DFT results

With LAK on r²SCAN geometries, we obtain for an O atom (bonded to 3 Ga; 3.69 Å from the defect) at an O vacancy holding two H (charge 0; as two H on metals; the missing O was bonded to 1 In, 1 Ga and 1 Zn; nearest metals Zn at 2.1 Å, Ga at 2.2 Å, In at 2.6 Å, Ga at 2.8 Å and Zn at 3.1 Å) in amorphous mixed oxide of indium, gallium and zinc in the atomic proportions 1:4:1 (remark: such values missed their lab check; a learned potential made the glass) a ¹⁷O NMR quadrupolar coupling parameter C_Q of 3.85 MHz. Calculations on an O atom (bonded to 2 In, 1 Ga and 1 Zn at 1.86 to 2.35 Å) in amorphous mixed oxide of indium, gallium and zinc in the atomic proportions 1:2:1 (pristine, quenched model 6) with DFT (r2SCAN) (remark: such values missed their lab check; a learned potential made the glass) yield a ¹⁷O NMR quadrupolar coupling parameter C_Q of -3.49 MHz and a quadrupolar asymmetry parameter η$_Q$ of 0.53.